Computed values

Na3FeF6 (P21/c) | r²SCAN+U | mean Na Bader volume: 8.1 Å³ | mean Fe Bader volume: 7.2 Å³ | mean F Bader volume: 15.3 Å³
tetragonal GaZn₇La₂ (P4̄m2, tetragonal) | r2SCAN | mean La Bader volume: 23.0 Å³ | mean Zn Bader volume: 18.3 Å³ | mean Ga Bader volume: 19.9 Å³
RbV3O8 (P21/m) | r2SCAN | mean Rb Bader volume: 26.8 Å³ | mean V Bader volume: 6.8 Å³ | mean O Bader volume: 14.9 Å³
tetragonal Al₄PtIr₃Y₂ (P4̄m2, tetragonal) | r2SCAN | mean Y Bader volume: 15.2 Å³ | mean Ir Bader volume: 32.4 Å³ | mean Pt Bader volume: 25.8 Å³ | mean Al Bader volume: 6.3 Å³
C14H6F8Si (C2/c) | r²SCAN+rVV10 | mean Si Bader volume: 4.7 Å³ | mean C Bader volume: 9.8 Å³ | mean H Bader volume: 6.8 Å³ | mean F Bader volume: 15.4 Å³
tetragonal AuNb₂Ti (P4/mmm, tetragonal) | r2SCAN | mean Ti Bader volume: 10.8 Å³ | mean Nb Bader volume: 17.1 Å³ | mean Au Bader volume: 24.1 Å³
trigonal Ga₂SeS (P3̄m1, trigonal) | r²SCAN+rVV10 | mean Ga Bader volume: 16.4 Å³ | mean Se Bader volume: 30.8 Å³ | mean S Bader volume: 28.7 Å³
Rb2MoO2S2 (C2/c) | r²SCAN+rVV10 | mean Rb Bader volume: 26.8 Å³ | mean Mo Bader volume: 12.6 Å³ | mean O Bader volume: 17.8 Å³ | mean S Bader volume: 35.0 Å³
MnCoCuGa (F-43m) | r2SCAN | mean Mn Bader volume: 11.2 Å³ | mean Co Bader volume: 13.0 Å³ | mean Cu Bader volume: 12.9 Å³ | mean Ga Bader volume: 13.2 Å³
orthorhombic GaZn₃Cu₃ (Cmmm, orthorhombic) | r2SCAN | mean Cu Bader volume: 12.9 Å³ | mean Zn Bader volume: 13.7 Å³ | mean Ga Bader volume: 15.1 Å³
triclinic triiron tetraselenide (P1̄, triclinic) | r2SCAN | mean Fe Bader volume: 11.1 Å³ | mean Se Bader volume: 27.8 Å³
Na3Ni(AsO4)(CO3) (P21/m) | r²SCAN+U | mean Na Bader volume: 8.5 Å³ | mean Ni Bader volume: 9.5 Å³ | mean C Bader volume: 3.5 Å³ | mean As Bader volume: 7.7 Å³ | mean O Bader volume: 15.6 Å³
orthorhombic Ni₃La₂ (Immm, orthorhombic) | r2SCAN | mean La Bader volume: 21.9 Å³ | mean Ni Bader volume: 17.0 Å³
C12H18O2 (P-1) | r²SCAN+rVV10 | mean C Bader volume: 7.8 Å³ | mean H Bader volume: 6.3 Å³ | mean O Bader volume: 16.8 Å³
C15 erbium dialuminide | r2SCAN | mean Er Bader volume: 17.6 Å³ | mean Al Bader volume: 20.6 Å³
hexagonal Zr₃Se₄ (P6₃/m, hexagonal) | r²SCAN+rVV10 | mean Zr Bader volume: 14.6 Å³ | mean Se Bader volume: 30.0 Å³
Ac3Cu2AlO9 (P-3m1) | r2SCAN | mean Cu Bader volume: 7.2 Å³ | mean Al Bader volume: 3.1 Å³ | mean Ac Bader volume: 19.2 Å³ | mean O Bader volume: 11.4 Å³
monoclinic TiTl₂Br₆ (P2₁/c, monoclinic) | r²SCAN+rVV10 | mean Tl Bader volume: 30.4 Å³ | mean Ti Bader volume: 9.1 Å³ | mean Br Bader volume: 33.2 Å³
orthorhombic SnCrTe₄ (Imma, orthorhombic) | r²SCAN+rVV10 | mean Cr Bader volume: 12.0 Å³ | mean Sn Bader volume: 21.1 Å³ | mean Te Bader volume: 36.9 Å³
orthorhombic PbNaCs₂Br₅ (Cmc2₁, orthorhombic) | r²SCAN+rVV10 | mean Cs Bader volume: 38.3 Å³ | mean Na Bader volume: 10.6 Å³ | mean Pb Bader volume: 26.2 Å³ | mean Br Bader volume: 43.8 Å³
monoclinic TlK₃Br₆ (P2₁/c, monoclinic) | r²SCAN+rVV10 | mean K Bader volume: 22.0 Å³ | mean Tl Bader volume: 19.4 Å³ | mean Br Bader volume: 42.4 Å³
orthorhombic TlFr₃As (Cmcm, orthorhombic) | r²SCAN+rVV10 | mean Fr Bader volume: 54.0 Å³ | mean Tl Bader volume: 45.4 Å³ | mean As Bader volume: 46.7 Å³
monoclinic Pb₂LiB₅O₁₀ (P2₁/m, monoclinic) | r2SCAN | mean Li Bader volume: 2.9 Å³ | mean Pb Bader volume: 23.3 Å³ | mean B Bader volume: 1.4 Å³ | mean O Bader volume: 14.7 Å³
cubic SnZnPdRh (F4̄3m, cubic) | r2SCAN | mean Rh Bader volume: 17.7 Å³ | mean Pd Bader volume: 16.9 Å³ | mean Zn Bader volume: 11.5 Å³ | mean Sn Bader volume: 15.7 Å³
Cr5FeIr6 (Immm) | r2SCAN | mean Cr Bader volume: 9.4 Å³ | mean Fe Bader volume: 9.8 Å³ | mean Ir Bader volume: 17.5 Å³
Mg2Ag2Ga (Cmc21) | r2SCAN | mean Mg Bader volume: 6.7 Å³ | mean Ag Bader volume: 26.9 Å³ | mean Ga Bader volume: 23.9 Å³
monoclinic C₁₃H₁₃N₃O₄ (Pc, monoclinic) | r²SCAN+rVV10 | mean C Bader volume: 9.6 Å³ | mean H Bader volume: 5.2 Å³ | mean O Bader volume: 16.9 Å³ | mean N Bader volume: 12.1 Å³
orthorhombic In₂Cu₃Ca (Cmcm, orthorhombic) | r2SCAN | mean Ca Bader volume: 14.8 Å³ | mean Cu Bader volume: 18.3 Å³ | mean In Bader volume: 23.1 Å³
rhombohedral PdBa₃NaO₆ (R3̄c, rhombohedral) | r2SCAN | mean Na Bader volume: 8.4 Å³ | mean Ba Bader volume: 23.3 Å³ | mean Pd Bader volume: 10.5 Å³ | mean O Bader volume: 14.4 Å³
orthorhombic ZnPtPd (Cmmm, orthorhombic) | r2SCAN | mean Pd Bader volume: 15.2 Å³ | mean Pt Bader volume: 17.7 Å³ | mean Zn Bader volume: 10.2 Å³
hexagonal Hf₂AsP (P6₃/mmc, hexagonal) | r2SCAN | mean Hf Bader volume: 13.6 Å³ | mean As Bader volume: 25.2 Å³ | mean P Bader volume: 22.4 Å³
rhombohedral Zn₁₅Cu₂Zr₂ (R3̄m, rhombohedral) | r2SCAN | mean Zr Bader volume: 16.5 Å³ | mean Cu Bader volume: 14.2 Å³ | mean Zn Bader volume: 14.2 Å³